Relaxed structures from a DFT study of interstitial Li at the Lomer edge dislocation in Ge (Fd-3m)

They can include metastable forms and reference structures, such as a clean host or a free molecule. Learned potentials proposed many of the starting structures, and made any amorphous part.

The defect in the dipole's cell (Ge560Li, charge -1), relaxed in r2SCAN:
561
Lattice="19.962 -20.1924 -2.0262 19.9653 20.1924 1.9898 0 0 16.0607" pbc="T T T"
Ge 20.056 -18.033 -0.02
Ge 22.16 -16.585 -0.022
Ge 18.184 -16.538 -0.017
Ge 20.497 -12.265 -0.018
Ge 24.509 -12.271 -0.023
Ge 16.589 -12.207 -0.015
Ge 12.658 -12.082 -0.013
Ge 10.643 -10.759 -0.011
Ge 14.664 -10.761 -0.014
Ge 18.564 -10.79 -0.017
Ge 22.508 -10.819 -0.021
Ge 26.577 -10.849 -0.027
Ge 8.648 -6.767 -0.009
Ge 12.647 -6.766 -0.013
Ge 16.526 -6.603 -0.015
Ge 20.403 -6.493 -0.019
Ge 24.433 -6.46 -0.025
Ge 28.558 -6.32 -0.028
Ge 32.658 -6.317 -0.033
Ge 10.647 -5.471 -0.01
Ge 6.783 -5.259 -0.008
Ge 14.513 -5.26 -0.013
Ge 18.367 -5.055 -0.016
Ge 22.346 -5.036 -0.022
Ge 26.403 -4.964 -0.034
Ge 34.813 -4.96 -0.043
Ge 30.607 -4.788 -0.046
Ge 9.404 -1.305 -0.01
Ge 11.898 -1.305 -0.011
Ge 5.637 -0.819 -0.006
Ge 15.663 -0.818 -0.016
Ge 1.608 -0.744 -0.003
Ge 19.686 -0.747 -0.02
Ge 23.706 -0.696 -0.024
Ge 37.502 -0.692 -0.041
Ge 27.792 -0.551 -0.036
Ge 33.411 -0.55 -0.041
Ge 19.689 -19.437 1.989
Ge 22.342 -15.153 1.987
Ge 18.365 -15.124 1.992
Ge 20.403 -13.691 1.989
Ge 24.433 -13.735 1.984
Ge 16.523 -13.578 1.994
Ge 10.646 -9.422 1.997
Ge 14.665 -9.419 1.994
Ge 18.565 -9.395 1.991
Ge 22.508 -9.368 1.988
Ge 26.576 -9.349 1.982
Ge 30.609 -9.339 1.978
Ge 8.631 -8.099 1.999
Ge 12.659 -8.098 1.995
Ge 16.592 -7.975 1.993
Ge 20.498 -7.919 1.99
Ge 24.512 -7.921 1.985
Ge 28.587 -7.831 1.98
Ge 10.649 -4.168 1.997
Ge 6.872 -3.897 1.999
Ge 14.429 -3.897 1.995
Ge 18.183 -3.639 1.991
Ge 22.154 -3.608 1.986
Ge 26.219 -3.525 1.984
Ge 34.981 -3.514 1.973
Ge 30.602 -3.284 1.979
Ge 8.876 -2.593 1.998
Ge 12.423 -2.595 1.996
Ge 5.191 -2.215 2.002
Ge 16.11 -2.214 1.993
Ge 20.058 -2.148 1.989
Ge 24.054 -2.104 1.988
Ge 37.156 -2.104 1.969
Ge 28.168 -1.978 1.98
Ge 33.026 -1.974 1.975
Li 30.571 -0.368 1.981
Ge 8.279 1.974 2
Ge 13.021 1.974 1.994
Ge 4.112 2.115 2.006
Ge 17.181 2.116 1.988
Ge 21.188 2.161 1.987
Ge 25.124 2.233 1.983
Ge 36.078 2.232 1.974
Ge 28.822 2.62 1.98
Ge 32.386 2.621 1.977
Ge 10.65 3.243 1.997
Ge 6.307 3.499 2.002
Ge 14.989 3.504 1.992
Ge 19.089 3.614 1.989
Ge 23.056 3.659 1.985
Ge 26.808 3.912 1.982
Ge 34.398 3.915 1.976
Ge 30.603 4.184 1.978
Ge 8.626 7.825 1.999
Ge 12.668 7.827 1.995
Ge 16.744 7.926 1.99
Ge 20.753 7.932 1.986
Ge 24.661 7.986 1.983
Ge 28.593 8.111 1.98
Ge 10.647 9.336 1.996
Ge 14.677 9.349 1.993
Ge 18.744 9.379 1.988
Ge 22.687 9.406 1.984
Ge 26.587 9.432 1.982
Ge 24.735 13.59 1.983
Ge 16.824 13.739 1.99
Ge 20.857 13.704 1.986
Ge 22.895 15.138 1.984
Ge 18.914 15.161 1.988
Ge 20.056 -18.032 3.997
Ge 22.159 -16.585 3.994
Ge 18.182 -16.539 3.999
Ge 20.497 -12.265 3.998
Ge 24.509 -12.271 3.992
Ge 16.59 -12.207 4.001
Ge 12.658 -12.082 4.003
Ge 10.643 -10.759 4.005
Ge 14.664 -10.761 4.001
Ge 18.565 -10.79 3.999
Ge 22.508 -10.819 3.995
Ge 26.577 -10.849 3.99
Ge 8.649 -6.768 4.007
Ge 12.647 -6.766 4.003
Ge 16.526 -6.603 4.001
Ge 20.404 -6.493 3.997
Ge 24.433 -6.46 3.993
Ge 28.558 -6.319 3.989
Ge 32.659 -6.317 3.984
Ge 10.647 -5.47 4.005
Ge 6.783 -5.259 4.007
Ge 14.513 -5.26 4.002
Ge 18.367 -5.055 3.999
Ge 22.346 -5.036 3.996
Ge 26.403 -4.964 4.002
Ge 34.813 -4.96 3.988
Ge 30.608 -4.789 4.003
Ge 9.404 -1.305 4.005
Ge 11.898 -1.305 4.004
Ge 5.637 -0.819 4.01
Ge 15.663 -0.818 4
Ge 1.608 -0.744 4.013
Ge 19.686 -0.747 3.997
Ge 23.707 -0.696 3.999
Ge 37.503 -0.692 3.979
Ge 27.792 -0.55 3.996
Ge 33.412 -0.549 3.991
Ge 7.867 0.559 4.008
Ge 13.433 0.561 4.002
Ge 3.762 0.7 4.014
Ge 17.535 0.705 3.996
Ge 21.56 0.76 3.995
Ge 25.566 0.841 3.991
Ge 35.639 0.84 3.982
Ge 29.338 1.329 3.999
Ge 31.872 1.332 3.995
Ge 10.649 4.777 4.005
Ge 6.443 4.96 4.01
Ge 14.851 4.963 4
Ge 18.906 5.044 3.996
Ge 22.879 5.072 3.993
Ge 26.737 5.274 3.991
Ge 34.474 5.274 3.986
Ge 30.605 5.486 3.986
Ge 8.6 6.311 4.007
Ge 12.696 6.314 4.003
Ge 16.818 6.463 3.999
Ge 20.843 6.507 3.994
Ge 24.722 6.615 3.991
Ge 28.604 6.779 3.989
Ge 32.607 6.779 3.985
Ge 14.68 10.848 4.001
Ge 18.748 10.829 3.996
Ge 22.691 10.801 3.992
Ge 26.591 10.772 3.99
Ge 24.665 12.219 3.991
Ge 16.745 12.276 3.998
Ge 20.759 12.277 3.994
Ge 12.668 12.364 4.002
Ge 19.104 16.591 3.997
Ge 23.082 16.555 3.993
Ge 21.204 18.044 3.995
Ge 19.687 -19.438 6.004
Ge 22.342 -15.153 6.002
Ge 18.365 -15.125 6.008
Ge 20.403 -13.691 6.005
Ge 24.433 -13.735 5.999
Ge 16.522 -13.58 6.008
Ge 10.646 -9.422 6.013
Ge 14.665 -9.42 6.009
Ge 18.565 -9.395 6.007
Ge 22.508 -9.368 6.003
Ge 26.577 -9.348 5.997
Ge 30.608 -9.336 5.994
Ge 8.631 -8.099 6.014
Ge 12.659 -8.098 6.01
Ge 16.592 -7.975 6.008
Ge 20.497 -7.92 6.006
Ge 24.512 -7.921 6.002
Ge 28.586 -7.828 5.999
Ge 10.649 -4.168 6.012
Ge 6.872 -3.897 6.014
Ge 14.43 -3.897 6.01
Ge 18.184 -3.638 6.006
Ge 22.159 -3.605 6.002
Ge 26.26 -3.495 6.001
Ge 34.954 -3.493 5.99
Ge 30.605 -3.239 5.997
Ge 8.876 -2.593 6.013
Ge 12.423 -2.595 6.012
Ge 5.19 -2.215 6.017
Ge 16.111 -2.214 6.008
Ge 20.061 -2.15 6.004
Ge 24.067 -2.107 6.006
Ge 37.148 -2.106 5.985
Ge 28.232 -1.97 5.999
Ge 32.976 -1.971 5.993
Ge 8.279 1.974 6.016
Ge 13.021 1.974 6.01
Ge 4.111 2.115 6.022
Ge 17.181 2.117 6.003
Ge 21.188 2.161 6.003
Ge 25.127 2.226 6.003
Ge 36.077 2.227 5.995
Ge 28.831 2.612 6.019
Ge 32.377 2.613 6.016
Ge 10.65 3.243 6.013
Ge 6.306 3.499 6.017
Ge 14.989 3.504 6.008
Ge 19.09 3.614 6.004
Ge 23.059 3.656 6.001
Ge 26.814 3.903 5.993
Ge 34.392 3.906 5.99
Ge 30.604 4.184 5.993
Ge 8.626 7.825 6.015
Ge 12.669 7.827 6.011
Ge 16.744 7.926 6.006
Ge 20.754 7.932 6.002
Ge 24.661 7.986 5.999
Ge 28.594 8.11 5.997
Ge 10.647 9.336 6.013
Ge 14.677 9.348 6.01
Ge 18.744 9.379 6.004
Ge 22.687 9.406 6
Ge 26.587 9.431 5.998
Ge 24.735 13.59 5.998
Ge 16.824 13.74 6.007
Ge 20.857 13.703 6.002
Ge 22.895 15.138 6
Ge 18.914 15.161 6.005
Ge 20.055 -18.033 8.011
Ge 22.158 -16.586 8.009
Ge 18.179 -16.544 8.013
Ge 20.498 -12.265 8.013
Ge 24.509 -12.271 8.007
Ge 16.588 -12.209 8.016
Ge 12.658 -12.083 8.018
Ge 10.642 -10.761 8.019
Ge 14.664 -10.761 8.016
Ge 18.563 -10.791 8.014
Ge 22.509 -10.818 8.011
Ge 26.577 -10.848 8.005
Ge 8.648 -6.767 8.021
Ge 12.647 -6.766 8.018
Ge 16.527 -6.603 8.016
Ge 20.404 -6.492 8.012
Ge 24.436 -6.455 8.007
Ge 28.559 -6.31 8.003
Ge 32.656 -6.308 7.999
Ge 10.647 -5.47 8.02
Ge 6.783 -5.259 8.022
Ge 14.513 -5.259 8.017
Ge 18.367 -5.055 8.014
Ge 22.347 -5.035 8.01
Ge 26.405 -4.956 8.008
Ge 34.812 -4.955 7.997
Ge 30.607 -4.776 8.004
Ge 9.404 -1.305 8.021
Ge 11.898 -1.305 8.019
Ge 5.637 -0.819 8.025
Ge 15.663 -0.818 8.015
Ge 1.607 -0.744 8.028
Ge 19.688 -0.747 8.011
Ge 23.711 -0.695 8.012
Ge 37.5 -0.691 7.993
Ge 27.811 -0.556 8.005
Ge 33.396 -0.554 7.999
Ge 7.867 0.559 8.023
Ge 13.434 0.56 8.017
Ge 3.761 0.699 8.028
Ge 17.537 0.704 8.011
Ge 21.563 0.758 8.01
Ge 25.583 0.828 8.006
Ge 35.625 0.828 7.997
Ge 29.358 1.3 8.011
Ge 31.851 1.303 8.008
Ge 10.649 4.777 8.02
Ge 6.442 4.96 8.025
Ge 14.852 4.962 8.015
Ge 18.907 5.044 8.011
Ge 22.881 5.069 8.009
Ge 26.74 5.267 8.003
Ge 34.473 5.269 8
Ge 30.606 5.483 8.005
Ge 8.6 6.31 8.023
Ge 12.696 6.313 8.018
Ge 16.818 6.463 8.015
Ge 20.845 6.506 8.01
Ge 24.726 6.611 8.005
Ge 28.604 6.776 8.003
Ge 32.608 6.777 8
Ge 14.679 10.849 8.017
Ge 18.747 10.83 8.011
Ge 22.692 10.8 8.008
Ge 26.591 10.772 8.005
Ge 24.665 12.219 8.006
Ge 16.744 12.277 8.015
Ge 20.759 12.276 8.009
Ge 12.668 12.366 8.02
Ge 19.1 16.594 8.013
Ge 23.081 16.555 8.008
Ge 21.203 18.042 8.01
Ge 19.687 -19.438 10.018
Ge 22.342 -15.153 10.017
Ge 18.365 -15.125 10.019
Ge 20.403 -13.692 10.018
Ge 24.433 -13.735 10.014
Ge 16.521 -13.581 10.024
Ge 10.646 -9.422 10.027
Ge 14.665 -9.419 10.023
Ge 18.565 -9.395 10.021
Ge 22.509 -9.366 10.018
Ge 26.577 -9.346 10.012
Ge 30.608 -9.335 10.009
Ge 8.631 -8.099 10.029
Ge 12.659 -8.098 10.025
Ge 16.592 -7.975 10.023
Ge 20.498 -7.919 10.02
Ge 24.513 -7.918 10.015
Ge 28.587 -7.825 10.011
Ge 10.649 -4.168 10.027
Ge 6.872 -3.897 10.029
Ge 14.43 -3.896 10.025
Ge 18.184 -3.638 10.021
Ge 22.16 -3.604 10.017
Ge 26.261 -3.497 10.014
Ge 34.952 -3.493 10.003
Ge 30.605 -3.237 10.008
Ge 8.876 -2.593 10.028
Ge 12.423 -2.595 10.027
Ge 5.19 -2.215 10.032
Ge 16.111 -2.214 10.023
Ge 20.061 -2.15 10.019
Ge 24.069 -2.108 10.019
Ge 37.147 -2.108 9.999
Ge 28.231 -1.97 10.011
Ge 32.978 -1.97 10.005
Ge 8.279 1.974 10.03
Ge 13.021 1.974 10.024
Ge 4.11 2.115 10.036
Ge 17.183 2.116 10.018
Ge 21.189 2.16 10.017
Ge 25.136 2.224 10.013
Ge 36.071 2.225 10.005
Ge 28.828 2.604 10.01
Ge 32.381 2.604 10.008
Ge 10.65 3.243 10.028
Ge 6.306 3.499 10.032
Ge 14.989 3.503 10.023
Ge 19.091 3.613 10.019
Ge 23.064 3.651 10.015
Ge 26.82 3.903 10.011
Ge 34.387 3.905 10.006
Ge 30.604 4.174 10.009
Ge 8.626 7.826 10.03
Ge 12.668 7.828 10.025
Ge 16.744 7.926 10.021
Ge 20.753 7.932 10.016
Ge 24.663 7.984 10.013
Ge 28.593 8.108 10.011
Ge 10.647 9.337 10.028
Ge 14.677 9.349 10.025
Ge 18.744 9.379 10.018
Ge 22.689 9.404 10.015
Ge 26.587 9.43 10.013
Ge 24.735 13.591 10.013
Ge 16.822 13.743 10.021
Ge 20.856 13.704 10.017
Ge 22.895 15.139 10.015
Ge 18.913 15.161 10.019
Ge 20.055 -18.032 12.025
Ge 22.159 -16.586 12.024
Ge 18.182 -16.539 12.027
Ge 20.497 -12.265 12.026
Ge 24.51 -12.271 12.022
Ge 16.59 -12.207 12.029
Ge 12.658 -12.082 12.032
Ge 10.643 -10.76 12.034
Ge 14.664 -10.761 12.031
Ge 18.565 -10.79 12.028
Ge 22.508 -10.819 12.024
Ge 26.578 -10.848 12.019
Ge 8.649 -6.767 12.037
Ge 12.647 -6.766 12.033
Ge 16.526 -6.603 12.031
Ge 20.404 -6.492 12.027
Ge 24.436 -6.455 12.022
Ge 28.559 -6.311 12.018
Ge 32.656 -6.308 12.013
Ge 10.647 -5.47 12.035
Ge 6.783 -5.259 12.037
Ge 14.513 -5.26 12.032
Ge 18.367 -5.055 12.029
Ge 22.347 -5.035 12.024
Ge 26.405 -4.957 12.021
Ge 34.812 -4.955 12.009
Ge 30.607 -4.776 12.013
Ge 9.404 -1.306 12.036
Ge 11.898 -1.305 12.034
Ge 5.637 -0.818 12.04
Ge 15.663 -0.818 12.03
Ge 1.606 -0.744 12.043
Ge 19.687 -0.747 12.026
Ge 23.711 -0.695 12.024
Ge 37.499 -0.691 12.006
Ge 27.81 -0.556 12.017
Ge 33.396 -0.554 12.011
Ge 7.867 0.559 12.038
Ge 13.433 0.561 12.032
Ge 3.761 0.699 12.044
Ge 17.536 0.703 12.026
Ge 21.562 0.758 12.024
Ge 25.583 0.828 12.02
Ge 35.625 0.828 12.011
Ge 29.359 1.3 12.009
Ge 31.852 1.304 12.008
Ge 10.649 4.777 12.035
Ge 6.443 4.96 12.04
Ge 14.851 4.963 12.03
Ge 18.907 5.044 12.026
Ge 22.88 5.069 12.02
Ge 26.739 5.267 12.019
Ge 34.472 5.268 12.014
Ge 30.606 5.483 12.013
Ge 8.6 6.31 12.037
Ge 12.696 6.314 12.033
Ge 16.819 6.463 12.029
Ge 20.845 6.506 12.023
Ge 24.725 6.612 12.021
Ge 28.604 6.775 12.019
Ge 32.607 6.777 12.015
Ge 18.747 10.831 12.026
Ge 22.692 10.8 12.022
Ge 26.591 10.772 12.02
Ge 14.679 10.85 12.032
Ge 24.665 12.219 12.021
Ge 16.744 12.278 12.028
Ge 20.759 12.277 12.024
Ge 12.668 12.369 12.033
Ge 19.1 16.594 12.027
Ge 23.081 16.556 12.023
Ge 21.202 18.043 12.025
Ge 19.689 -19.437 14.033
Ge 22.342 -15.153 14.032
Ge 18.366 -15.124 14.035
Ge 20.404 -13.691 14.034
Ge 24.433 -13.735 14.029
Ge 16.524 -13.577 14.037
Ge 10.646 -9.422 14.042
Ge 14.665 -9.42 14.039
Ge 18.565 -9.395 14.037
Ge 22.508 -9.368 14.032
Ge 26.577 -9.348 14.026
Ge 30.609 -9.336 14.023
Ge 8.631 -8.099 14.044
Ge 12.659 -8.098 14.04
Ge 16.592 -7.975 14.038
Ge 20.497 -7.92 14.035
Ge 24.512 -7.921 14.028
Ge 28.586 -7.828 14.023
Ge 10.649 -4.168 14.043
Ge 6.872 -3.897 14.044
Ge 14.43 -3.897 14.04
Ge 18.184 -3.639 14.036
Ge 22.159 -3.605 14.031
Ge 26.26 -3.495 14.027
Ge 34.953 -3.492 14.017
Ge 30.605 -3.24 14.02
Ge 8.876 -2.593 14.043
Ge 12.423 -2.596 14.042
Ge 5.19 -2.215 14.047
Ge 16.111 -2.214 14.038
Ge 20.06 -2.15 14.034
Ge 24.067 -2.107 14.031
Ge 37.148 -2.107 14.013
Ge 28.232 -1.97 14.023
Ge 32.976 -1.971 14.016
Ge 8.279 1.974 14.046
Ge 13.021 1.974 14.04
Ge 17.182 2.117 14.033
Ge 21.188 2.161 14.031
Ge 25.127 2.226 14.023
Ge 36.077 2.227 14.015
Ge 28.831 2.613 14
Ge 32.378 2.611 14.002
Ge 10.65 3.243 14.043
Ge 6.307 3.499 14.047
Ge 14.989 3.503 14.037
Ge 19.09 3.614 14.034
Ge 23.06 3.656 14.029
Ge 26.814 3.903 14.028
Ge 34.391 3.905 14.023
Ge 30.605 4.184 14.025
Ge 8.627 7.826 14.044
Ge 12.668 7.828 14.04
Ge 16.744 7.926 14.036
Ge 20.754 7.932 14.03
Ge 24.661 7.986 14.027
Ge 28.593 8.11 14.025
Ge 10.647 9.337 14.042
Ge 14.677 9.349 14.039
Ge 18.744 9.379 14.033
Ge 22.688 9.405 14.029
Ge 26.587 9.431 14.027
Ge 24.735 13.59 14.028
Ge 16.822 13.743 14.037
Ge 20.856 13.704 14.032
Ge 22.895 15.138 14.03
Ge 18.913 15.161 14.034
Ge 4.111 2.115 14.051
Ge 13.434 0.561 16.047
Ge 17.536 0.704 16.041
Ge 21.56 0.76 16.039
Ge 25.567 0.841 16.036
Ge 35.638 0.841 16.026
Ge 29.337 1.33 16.021
Ge 31.87 1.33 16.022
Ge 14.851 4.962 16.045
Ge 18.906 5.044 16.041
Ge 22.879 5.072 16.035
Ge 26.738 5.272 16.033
Ge 34.474 5.274 16.027
Ge 30.606 5.487 16.032
Ge 12.696 6.313 16.047
Ge 16.818 6.463 16.044
Ge 20.844 6.507 16.039
Ge 24.723 6.615 16.035
Ge 28.603 6.779 16.033
Ge 32.607 6.779 16.03
Ge 14.679 10.849 16.046
Ge 18.748 10.83 16.041
Ge 22.691 10.801 16.037
Ge 26.591 10.772 16.035
Ge 24.665 12.219 16.036
Ge 16.744 12.277 16.042
Ge 20.759 12.277 16.039
Ge 12.669 12.366 16.045
Ge 19.1 16.594 16.042
Ge 23.081 16.556 16.038
Ge 21.203 18.042 16.04
Ge 7.867 0.559 16.053
Ge 3.762 0.7 16.059
Ge 10.649 4.777 16.05
Ge 6.443 4.96 16.055
Ge 8.6 6.311 16.052
